DFT results

* La$_{3}$LuO$_{6}$ (R3): DFT (r2SCAN) theoretical density 6.96 g/cm^3, energy relative to competing phases 62 meV per atom, E$_{coh}$ per atom 6.99 eV per atom
* Ta$_{2}$ON$_{2}$ (Pca2$_{1}$): DFT (r2SCAN) theoretical density 11.79 g/cm^3, energy relative to competing phases 45 meV per atom, E$_{coh}$ per atom 7.47 eV per atom
* Cu$_{3}$Co$_{6}$Se$_{8}$ (P$\bar{4}$m2): DFT (r2SCAN) theoretical density 5.83 g/cm^3, E$_{coh}$ per atom 3.76 eV per atom, DOS at E$_{F}$ 0.388 per eV per atom
* Pd$_{2}$Ir$_{2}$S$_{5}$ (Pbcn): r²SCAN+rVV10 theoretical density 8.19 g/cm^3, energy relative to competing phases 214 meV per atom, E$_{coh}$ per atom 4.67 eV per atom, DOS at E$_{F}$ 0.47 per eV per atom
* PrH$_{3}$ (praseodymium trihydride) (Pnma): DFT (r2SCAN) theoretical density 5.68 g/cm^3; vs measured: PrH3 (fcc, Fm-3m): density = 5.56 g/cm³
* Nd$_{2}$Mn$_{2}$AlGeSi$_{2}$ (Amm2): DFT (r2SCAN) theoretical density 5.86 g/cm^3, energy relative to competing phases 33 meV per atom, DOS at E$_{F}$ 0.36 per eV per atom
* La$_{2}$Tc$_{2}$O$_{7}$ (Fd$\bar{3}$m): DFT (r2SCAN) theoretical density 6.62 g/cm^3, energy relative to competing phases -28 meV per atom, E$_{coh}$ per atom 6.34 eV per atom
* CaAl2TaS6 (P-1): DFT (r2SCAN) theoretical density 3.62 g/cm^3, energy relative to competing phases 89 meV per atom, E$_{coh}$ per atom 4.91 eV per atom
* Ru$_{2}$AgGe (Amm2): DFT (r2SCAN) theoretical density 10.85 g/cm^3, energy relative to competing phases 88 meV per atom, E$_{coh}$ per atom 4.88 eV per atom, DOS at E$_{F}$ 0.40 per eV per atom
* CsScGeI$_{6}$ (F$\bar{4}$3m): r²SCAN+rVV10 theoretical density 4.24 g/cm^3, energy relative to competing phases 141 meV per atom, E$_{coh}$ per atom 3.00 eV per atom
* Ti$_{3}$MoN$_{5}$ (Amm2): DFT (r2SCAN) theoretical density 5.58 g/cm^3, E$_{coh}$ per atom 6.27 eV per atom, DOS at E$_{F}$ 0.33 per eV per atom
* FeN (Fm-3m): DFT (r2SCAN) theoretical density 6.16 g/cm^3, E$_{coh}$ per atom 4.65 eV per atom, DOS at E$_{F}$ 0.11 per eV per atom
* LaNbF$_{7}$ (P1): r²SCAN+rVV10 theoretical density 5.10 g/cm^3, energy relative to competing phases 26 meV per atom, E$_{coh}$ per atom 5.73 eV per atom
* LuOsPd (P3m1): DFT (r2SCAN) theoretical density 14.83 g/cm^3, energy relative to competing phases 83 meV per atom, E$_{coh}$ per atom 6.11 eV per atom, DOS at E$_{F}$ 0.68 per eV per atom
* Cu$_{2}$NiO$_{2}$ (C2/c): r²SCAN+U theoretical density 5.77 g/cm^3, energy relative to competing phases 168 meV per atom
* MgIn$_{2}$SiN$_{4}$ (P2$_{1}$/m): DFT (r2SCAN) theoretical density 5.24 g/cm^3, energy relative to competing phases 349 meV per atom, E$_{coh}$ per atom 4.18 eV per atom
* CuGaGe$_{2}$P$_{4}$ (I$\bar{4}$), NSP calculation: r²SCAN+rVV10 theoretical density 4.35 g/cm^3, E$_{coh}$ per atom 3.93 eV per atom
* KTl$_{8}$ScTe$_{6}$ (I4/m): r²SCAN+rVV10 theoretical density 8.00 g/cm^3, E$_{coh}$ per atom 3.06 eV per atom
* TiTa$_{2}$Fe$_{4}$IrSn$_{3}$ (I$\bar{4}$m2): DFT (r2SCAN) theoretical density 11.12 g/cm^3, E$_{coh}$ per atom 5.25 eV per atom, DOS at E$_{F}$ 0.328 per eV per atom
* Sc$_{3}$Sn$_{4}$B (P$\bar{1}$): DFT (r2SCAN) theoretical density 6.04 g/cm^3, energy relative to competing phases 96 meV per atom, E$_{coh}$ per atom 4.43 eV per atom, DOS at E$_{F}$ 0.49 per eV per atom
* Ti$_{8}$Pt$_{9}$Ge$_{8}$ (F$\bar{4}$3m), NSP calculation: DFT (r2SCAN) theoretical density 10.44 g/cm^3, E$_{coh}$ per atom 5.63 eV per atom, DOS at E$_{F}$ 0.118 per eV per atom
* PtS (platinum(II) sulfide) (R$\bar{3}$m): r²SCAN+rVV10 theoretical density 10.06 g/cm^3, E$_{coh}$ per atom 4.88 eV per atom, DOS at E$_{F}$ 0.521 per eV per atom; vs measured: PtS (P42/mmc): cohesive energy = 4.83 eV per atom; PtS (cooperite, tetragonal, P42/mmc): density = 10.04 g/cm³
* Ag3PtSbTe4 (P21/c), no spin: r²SCAN+rVV10 theoretical density 8.48 g/cm^3, E$_{coh}$ per atom 3.31 eV per atom, DOS at E$_{F}$ 0.193 per eV per atom
* MnFeXeF$_{8}$ (P2/m): r²SCAN+rVV10 theoretical density 3.45 g/cm^3, energy relative to competing phases 64 meV per atom, E$_{coh}$ per atom 3.59 eV per atom, DOS at E$_{F}$ 0.00 per eV per atom
* Cu$_{3}$SnO$_{5}$ (P1): r²SCAN+rVV10 theoretical density 6.67 g/cm^3, energy relative to competing phases 97 meV per atom, E$_{coh}$ per atom 4.43 eV per atom
* rock-salt YS (Fm-3m): DFT (r2SCAN) theoretical density 4.76 g/cm^3, E$_{coh}$ per atom 5.80 eV per atom, DOS at E$_{F}$ 0.448 per eV per atom; vs measured: density = 4.95 g/cm³
* ScHfSi (P4/nmm): DFT (r2SCAN) theoretical density 6.92 g/cm^3, E$_{coh}$ per atom 5.65 eV per atom, DOS at E$_{F}$ 0.594 per eV per atom
* Al2RhO5 (P21/c): DFT (r2SCAN) theoretical density 5.35 g/cm^3, E$_{coh}$ per atom 5.71 eV per atom, DOS at E$_{F}$ 0.069 per eV per atom
* MgAl$_{2}$O$_{4}$ (magnesium aluminate) (Pc): DFT (r2SCAN) theoretical density 2.76 g/cm^3, E$_{coh}$ per atom 6.03 eV per atom; vs measured: MgAl2O4 (Fd-3m): cohesive energy = 6.101 eV per atom; MgAl2O4 (spinel, Fd-3m): density = 3.582 g/cm³ (299 K, X-ray cell volume)
* GeSi$_{2}$N$_{4}$ (P2$_{1}$/m): r²SCAN+rVV10 theoretical density 4.00 g/cm^3, E$_{coh}$ per atom 5.66 eV per atom
* Nb6Mn6ZnGaSi4 (P3): DFT (r2SCAN) theoretical density 7.00 g/cm^3, energy relative to competing phases 37 meV per atom, E$_{coh}$ per atom 4.95 eV per atom, DOS at E$_{F}$ 0.36 per eV per atom
* YInHfTe5 (I4mm): r²SCAN+rVV10 theoretical density 7.26 g/cm^3, energy relative to competing phases 334 meV per atom, E$_{coh}$ per atom 3.97 eV per atom, DOS at E$_{F}$ 0.42 per eV per atom